Calculated properties

## yttrium zirconate in P-1
r2SCAN meta-GGA results
G: 74 GPa
modulus of elasticity in tension: 194 GPa

## YbCuO2 in P4/mmm
r2SCAN meta-GGA results
G: 63 GPa
modulus of elasticity in tension: 166 GPa

## C40 molybdenum disilicide
r2SCAN meta-GGA results
G: 165 GPa
modulus of elasticity in tension: 397 GPa
experiment: MoSi2 (I4/mmm): Young's modulus = 420 GPa; MoSi2 (tetragonal, I4/mmm): shear modulus = 164.8 GPa (sample density 5.991 g/cm3, about 96% dense)

## Li5Rh3O8 in R-3m
r2SCAN meta-GGA results
G: 62 GPa
modulus of elasticity in tension: 159 GPa

## PbVO3 in P4mm
r2SCAN meta-GGA results
G: 45 GPa
modulus of elasticity in tension: 109 GPa

## quaternary Heusler TaFeCoAl
r2SCAN meta-GGA results
G: 125 GPa
modulus of elasticity in tension: 309 GPa

## Cu8In6RhSnO16 in P-1
r2SCAN meta-GGA results
G: 39 GPa
modulus of elasticity in tension: 107 GPa

## Na2FeRh3O7 in P63/mmc
r2SCAN+U results
G: 77 GPa
modulus of elasticity in tension: 198 GPa

## FeRuSi in Cmcm
r2SCAN meta-GGA results
G: 59 GPa
modulus of elasticity in tension: 163 GPa

## Mg3V7Si5O20 in C2/m
r2SCAN+U results
G: 114 GPa

## Nb3N in C2/m
r2SCAN meta-GGA results
G: 88 GPa
modulus of elasticity in tension: 232 GPa

## Ta2O3 in P4/m
r2SCAN meta-GGA results
G: 109 GPa
modulus of elasticity in tension: 284 GPa

## SbB2O3F3 in P-1
r2SCAN+rVV10 results
G: 16 GPa
modulus of elasticity in tension: 40 GPa

## NaHg4SbTe3 in R3
r2SCAN+rVV10 results
G: 12 GPa
modulus of elasticity in tension: 31 GPa

## LaCoPt4 in P6/mmm
DFT (PBEsol) results
G: 84 GPa
modulus of elasticity in tension: 221 GPa

## Co2FeSbO6 in R3
r2SCAN+U results
G: 69 GPa
modulus of elasticity in tension: 184 GPa

## Lu2MoFe3 in R-3m
DFT (PBEsol) results
G: 50 GPa
modulus of elasticity in tension: 135 GPa

## Fe2MoO5 in P21/m
r2SCAN+U results
G: 29 GPa
modulus of elasticity in tension: 79 GPa

## CaLaMnC2 in Pnma
r2SCAN meta-GGA results
G: 43 GPa
modulus of elasticity in tension: 108 GPa

## Mn2Os2O7 in I4122
r2SCAN+U results
G: 89 GPa
modulus of elasticity in tension: 227 GPa

## Ag2GeS3 in Cmc21
r2SCAN meta-GGA results
G: 14 GPa
modulus of elasticity in tension: 40 GPa

## Ta2W2C3 in R-3m
r2SCAN meta-GGA results
G: 174 GPa
modulus of elasticity in tension: 444 GPa

## SrGe2VO6 in Pbcn
r2SCAN+U results
G: 52 GPa
modulus of elasticity in tension: 132 GPa

## Mn2GeWO6 in P1
r2SCAN+U results
G: 55 GPa
modulus of elasticity in tension: 147 GPa